First-principles data

## gas-phase ligand exchange Rh(acac)(cod) + SiH2Cl2 → Rh(cod)Cl + SiH2ClOC(CH3)(CHC(CH3)(O)), acac: acetylacetonate, cod: 1,5-cyclooctadiene
ωB97M-V//ωB97X-D3(BJ) results
remark: not checked against measurements
298 K reaction enthalpy: 65.5 kJ mol⁻¹
reaction Gibbs energy ΔrG at 100 °C and 1 bar: 53.9 kJ mol⁻¹
reaction Gibbs energy ΔrG at 200 °C and 1 bar: 50.7 kJ mol⁻¹
reaction Gibbs energy ΔrG at 300 °C and 1 bar: 47.5 kJ mol⁻¹
reaction Gibbs energy ΔrG at 400 °C and 1 bar: 44.2 kJ mol⁻¹

## amorphous-phase InGaZnO4, O atom (bonded to 4 In; to 3 In without the defect; 3.19 Å from the defect) at interstitial H (charge -1; as a hydroxyl; nearest metals Ga at 2.4 Å, In at 2.5 Å, In at 2.7 Å, In at 2.9 Å and In at 3.1 Å)
r2SCAN meta-GGA results
remark: not checked against measurements; a learned potential made the glass; metals trap two of the electrons, and in HSE06 such forms are almost never as stable as charge +1; includes a lasting rearrangement of the glass; without the cell's charged background, about 0.2 eV higher per unit of positive charge; with the core hole its sign may differ
O 1s binding energy shift without final-state effects, relative to the O average in the defect-free film: -0.18 eV
initial-state chemical shift of the O 1s XPS binding energy from the same atom's defect-free value: 0.03 eV

## the gas-phase dissociation Ti(NH2)3(NMe2)⁺ → Ti(NH2)2(NMe2) + NH2⁺
ωB97M-V//ωB97X-D3(BJ) results
remark: not checked against measurements
dissociation energy at 0 K: 7.53 eV

## the gas-phase reaction ZrBr(NMe2)3 → ZrBr(NMe2)2 + NMe2
PBE0-D3(BJ) results
remark: not checked against measurements
bond strength as the dissociation enthalpy at T = 298 K: 363.7 kJ mol⁻¹
reaction entropy at 298 K and 1 bar: 199 J/(mol K)

## Cu (#225), open [11-2] step on the (111) surface, unreconstructed, monatomic step, from vicinal (465), terrace width 12.6 Å
DFT (PBEsol) results
remark: the same calculation in r2SCAN+rVV10 missed its lab check
E_step per period along the step: 609 meV
step energy per unit length: 139.4 meV/Å

## alpha-quartz SiO2 (#154), zirconium-vacancy pair (Zr_Si–V_O), charge state +2
r2SCAN meta-GGA results
atoms-in-molecules (AIM) charge of one oxygen atom 2.4 Å from the defect's center: -1.38 e
Bader charge on a single O atom at 2.7 Å from the defect centre, the lower of 2 distinct values there: -1.60 e
q_Bader(O) for one atom 2.7 Å from the defect center (higher of 2 distinct values at this distance): -1.40 e
atoms-in-molecules (AIM) charge of one silicon atom 2.9 Å from the defect's center: 3.21 e
atoms-in-molecules (AIM) charge of one oxygen atom 2.9 Å from the defect's center: -1.60 e
atoms-in-molecules (AIM) charge of one oxygen atom 3.0 Å from the defect's center: -1.40 e

## IrSi (#62), freestanding 0.83-nm-thick (100)-oriented thin film, 9-atomic-layer slab, Si-terminated on both sides, unrelaxed spacing of 1.00 Å to the subsurface Ir layer
PBEsol on rescaled r²SCAN geometries results
remark: this method missed its lab check on elements' work functions
work function: 5.07 eV

## gas-phase reaction Ir(iPr-amd)(cod) + NH3 → Ir(NH2)(cod) + HiPr-amd, cod: 1,5-cyclooctadiene, iPr-amd: N,N'-diisopropylacetamidinato
PBE0-D3(BJ) results
remark: not checked against measurements; a species has a lower, rearranged form
ΔH_298K for the reaction: 153.0 kJ mol⁻¹
reaction entropy at 298 K and 1 bar: 71 J/(mol K)

## bare Ru(0001), reaction OMe* + H* → MeOH (ligand's removal by adsorbed hydrogen; following MeOH → OMe* + H*), 1.01 nm² cell
r²SCAN+rVV10 results
remark: not checked against measurements
barrier height: 1.56 eV
reverse barrier height with respect to the products in their adsorbed state: 0.81 eV
energetic span δE, max(Ej − Ei) with state j after state i, desorption included: 1.65 eV

## In-Ga-Zn oxide (amorphous, 3:2:1 metal atomic ratio), O atom (bonded to 1 In, 1 Ga and 1 Zn; 3.23 Å from the defect) at interstitial H (charge +1; as a hydroxyl; nearest metals Ga at 2.4 Å, Zn at 2.5 Å, Ga at 3.1 Å, In at 3.2 Å and Zn at 3.7 Å)
HSE06 on r²SCAN geometries results
remark: such values missed their lab check; a learned potential made the glass
C_Q(¹⁷O): -3.46 MHz

## In-Ga-Zn oxide (amorphous, 1:4:1 metal atomic ratio), In atom (bonded to 5 O; 3.88 Å from the defect) at an O vacancy holding one H (charge +1; as H on metal; the missing O was bonded to 3 Ga; nearest metals Ga at 1.8 Å, Ga at 2.0 Å, Ga at 2.2 Å, Ga at 3.1 Å and Zn at 3.1 Å)
r2SCAN meta-GGA results
remark: not checked against measurements; a learned potential made the glass; without the cell's charged background, about 0.2 eV higher per unit of positive charge; with the core hole its sign may differ
In 1s binding energy shift without final-state effects, relative to the In average in the defect-free film: 0.38 eV
initial-state chemical shift of the In 1s XPS binding energy from the same atom's defect-free value: 0.16 eV

## gaseous CFCl2, name: dichlorofluoromethyl radical
ωB97M-V//ωB97X-D3(BJ) results
remark: not checked against measurements
first vertical ionization energy: 9.11 eV
vertical electron affinity: 0.69 eV
VDE of the anion: 3.35 eV

## coincidence interface of B20 CoSi(001) with Ta-terminated WC-type TaN(0001), coincidence-site match of 8:21 surface cells, θ = 0°, TaN strain -0.5%, -1.5%
r²SCAN+rVV10 results
remark: the same calculation in r2SCAN missed its lab check; an idealized interface; the interface was relaxed in a higher electronic state; its electronic or magnetic state is unsure
interfacial adhesion energy: 4.77 J m⁻²

## gaseous GeClBr3⁺, doublet, cation of: tribromochlorogermane
ωB97X-D3(BJ) results
largest angle subtended at Ge by Br and Cl: 118 degrees

## HF-assisted hydrolysis of the Si–F bond in SiH3-F in aqueous solution, plus 3 explicit H2O, etchant conc. 1 M, proceeding associatively
ωB97M-V/SMD//B3LYP-D4 results
remark: this method missed its lab check; no saddle was found, so a constrained structure stands in for it
Gibbs free energy of the first transition state (Si-O bond formation) relative to the separated reactants at 25 °C: 27.8 kJ mol⁻¹

## Cu2O (Pn-3m), Mg on Cu's site, charge +1
r2SCAN meta-GGA results
remark: such values missed their lab check
O 1s binding-energy shift from the defect-free crystal in the initial-state approximation (average of 2 atoms 1.7 Å from the defect center): 0.03 eV
O 1s binding-energy shift from the defect-free crystal in the initial-state approximation (average of 2 atoms 2.5 Å from the defect center): 0.68 eV

## Cl-capped silicon (100)-(2×1) surface, one Cl on each atom of the dimers, supercell area of 1.18 nm²
HSE06-D3(BJ)//r²SCAN+rVV10 results
highest occupied level of the slab relative to vacuum: -6.55 eV
LUMO energy of the slab relative to the vacuum level: -4.60 eV

## a 6-layer stack of MoSe2 in AbA BcB CaC AbA BcB CaC stacking, sites lettered from the bottom, anions in capitals
r²SCAN+rVV10 results
lattice const. (fixed to the 1L value): 3.302 Å
electrostatic potential offset between vacuum plateaus (top minus bottom): -249.6 mV
out-of-plane 2D polarization (positive upward): -2.210 pC/m

## post-reactive complex for TiF4 + Al(CH3)2Cl → TiClF3 + Al(CH3)2F (ligand exchange, gas phase), singlet state
ωB97X-D3(BJ) results
Ti–F distance (bond broken in the reaction): 1.99 Å
MBO of the Ti–F bond that breaks in the reaction: 0.44
Al–Cl distance (bond broken in the reaction): 4.10 Å
MBO of the Al–Cl bond that breaks in the reaction: 0.00
r_Ti–Cl (bond formed during the reaction): 2.16 Å
bond order (Mayer) of the Ti–Cl bond formed on going from reactants to products: 1.19

## hydrogen at the Σ7 (321)[-111] symmetric tilt grain boundary in body-centered cubic molybdenum, A = 0.93 nm² per solute
r2SCAN meta-GGA results
remark: not checked against measurements
segregation energy to the free surface from an interstitial site in bulk molybdenum, solute left where cleavage leaves it (negative if bound): -1.28 eV

## the gas-phase reaction BCl2(dmp) → BCl2 + dmp, dmp: 3-dimethylaminopropyl
a collision-limit estimate on r²SCAN-D4//PBE0-D3(BJ) results
remark: not checked against measurements
log₁₀ of the upper-bound high-pressure-limit rate coefficient in s⁻¹ at 200 °C: -31.5
log₁₀ of the upper-bound high-pressure-limit rate coefficient in s⁻¹ at 300 °C: -22.3
log₁₀ of the upper-bound high-pressure-limit rate coefficient in s⁻¹ at 400 °C: -15.7

## amorphous HfO2 with 6.7×10¹⁴ OH/cm², reaction [C4H9S]* + Hf(NEtMe)4 → NEtMe* + [C4H9S]Hf(NEtMe)3 (Hf(NEtMe)4 = tetrakis(ethylmethylamido)hafnium) at a full inhibitor layer of butanethiol (bound by BuSH + OH* → C4H9S* + H2O; 3.3 per nm²), less one molecule per cell,, at a gas pressure of 10 Pa, in a 1.19 nm² simulation cell
transition-state theory on r²SCAN+rVV10 results
remark: not checked against measurements; an unconfirmed saddle; one patch of a glass that a learned potential made; with estimated vibrations
lg(A/s⁻¹) for the forward reaction of the adsorbed reactant, T = 250 °C: 11.0
common logarithm of the forward reaction rate coefficient (per second, from the adsorbed state) at 250 °C: -3.3

## N on O's site in amorphous In-Ga-Zn oxide (In:Ga:Zn = 2:1:3), at an O site originally bonded to In at 2.05 Å, Zn at 2.16 Å, In at 2.28 Å, In at 2.29 Å
HSE06 (relaxed in HSE06) results
remark: a learned potential made the glass; not checked against measurements, and a related check on crystals missed; one site in one model
correlation energy U including structural relaxation: -0.32 eV

## CoSi2(111) slab with one Zr atom substituted at the Co site 0.7 Å below its Si-terminated surface
r²SCAN+rVV10 on rescaled rev-vdW-DF2 geometries results
remark: the same calculation in rev-vdW-DF2 missed its lab check on pure metals; the thin clean slab is slightly more stable with its upper planes slid; reference state: a host atom moved far off its site
segregation energy relative to the equivalent site 3.8 Å below the surface (negative if this site is favored): -1.05 eV

## amorphous TiO2 with 4.1×10¹⁴ OH/cm², reaction [C6H6N]* + MoCl5 → Cl* + [C6H6N]MoCl4 at a full inhibitor layer of aniline (bound by aniline + OH* → C6H6N* + H2O; 2.7 per nm²), supercell area of 1.46 nm²
optB88-vdW//r²SCAN+rVV10 results
remark: not checked against measurements; in the adsorbed product the ligand only bridges to the surface; one patch of a glass that a learned potential made
ΔEr for forming the adsorbed products from the non-interacting reactants: -1.61 eV

## splitting of C2H5* into co-products CH3* and CH2* on the (211) face of iridium
rev-vdW-DF2 results
remark: not checked against measurements
reaction energy with each species adsorbed separately: -0.46 eV

## one layer of pseudomorphic Ag on W(110)
DFT (PBEsol) results
remark: the clean slab's structure differs between functionals; the added element's arrangement is assumed
workfunction: 4.60 eV

## wet-chemical oxidation by aqueous HO2⁻ of the Ge-H bond in GeH(GeH3)2-H (cluster model for germanium), no further explicit waters, etchant at 1 mol/L, one-step oxidation
LC-ωPBE-D3(BJ)/SMD//B3LYP-D4 results
remark: this method missed its lab check; with so few waters the separated reactants lie too high, so the etchant seems too reactive
free energy of the pre-reaction complex with respect to the isolated reactants at 25 °C: 25.3 kJ mol⁻¹
G(TS) − G(separated reactants) at 25 °C for forming Ge-O and H-O while breaking Ge-H and O-O: 135.2 kJ mol⁻¹
ΔG of the product complex vs. separated reactants (25 °C): -338.9 kJ mol⁻¹

## MoS2 (P63/mmc), 2H polytype, in tension along [2-1-10], other stresses relaxed
r²SCAN+rVV10 results
ΔV/V0 at 15% tensile strain: 6.3 %

## missing O atom with F added, near the boundary of amorphous HfO2 on amorphous InGa3Zn2O8, 2.0 Å deep in a-HfO2, measured from interface 1
r2SCAN meta-GGA results
remark: one site in one model; includes a wider rearrangement of the stack; a lower structure may be missing; not checked against measurements
binding energy of F relative to interstitial F at 4.0 Å into the amorphous HfO2, positive for bound, EF at the a-InGa3Zn2O8 VBM: -0.61 eV
energy to release F to an interstitial site 4.0 Å into amorphous HfO2, Fermi level at mid-gap of amorphous InGa3Zn2O8: 0.46 eV
E_bind (> 0 if bound) relative to interstitial F 4.0 Å into amorphous HfO2, EF at CBM (a-InGa3Zn2O8): 0.46 eV

## isolated neutral Li–Sr diatomic system, unrestricted formalism, lowest electronic state obtained
scalar-relativistic ωB97M-V results
remark: unlike r2SCAN's
net number of unpaired electrons at 0.7 Å: 1
net number of unpaired electrons at 0.8 Å: 1
net number of unpaired electrons at 0.9 Å: 1
net number of unpaired electrons at 1 Å: 1
net number of unpaired electrons at 1.1 Å: 1
net number of unpaired electrons at 1.2 Å: 1

## step TiHCl3* + H* → TiCl3* + H2* on the Al-terminated γ-TiAl(110) surface
RPBE//rev-vdW-DF2 results
remark: this method puts whole depositions too far uphill; may include the slab's own magnetism
reaction energy with each species adsorbed separately: 0.79 eV